B6AsP2Sb3 (P31m, trigonal) was studied in DFT (PBE), where its volume equals 15.3 Å³/atom.
Within DFT (PBEsol), Ag6AlSb (Pmm2, orthorhombic) is found to have a volume of 17.5 Å³/atom.
Within PET-OMat-S (machine-learned potential), In3Al2GaN6 (P31m, trigonal) is found to have a volume of 13.5 Å³/atom.
Within DFT (PBE), WTiSi2 (P-6m2, hexagonal) is found to have a volume of 15.0 Å³/atom.